{"formula": "hafnon (hafnium silicate)", "case": "P–N complex (P(Si)–N(O)), charge -1, spin 1/2, about C1 symmetry, nucleus: P with 3 O at 1.55 to 1.58 Å and 1 N at 1.56 Å, part of the defect, 3.65 Å from the atom with the most spin", "xc": "hybrid DFT (HSE06)", "remark": "this charge is never the stable one; the isotropic part lacks core polarization", "³¹P principal hyperfine coupling constant (smallest in magnitude) [MHz]": -0.66, "middle principal phosphorus-31 HFC value by magnitude [MHz]": 0.75, "largest-magnitude eigenvalue of A(³¹P) [MHz]": 10.1}
{"formula": "3C-gallium phosphide", "case": "Zn–Mg complex (Zn(Ga)–Mg(Ga)), charge -1, spin 1/2, about Cs symmetry, nucleus: P with 3 Ga at 2.34 to 2.36 Å and 1 Zn at 2.40 Å, 3.68 Å from the atom with the most spin", "xc": "hybrid DFT (HSE06)", "remark": "probably depends on the cell's size; the isotropic part lacks core polarization", "³¹P principal hyperfine coupling constant (smallest in magnitude) [MHz]": 33.6, "middle principal phosphorus-31 HFC value by magnitude [MHz]": 35.7, "largest-magnitude eigenvalue of A(³¹P) [MHz]": 201}